Simulation summary

When CdPbSTe (Pmmn) is calculated with PW91 (remark: doubtful: it includes the strain energy of another functional's geometry), the formation energy is -0.41 eV/atom.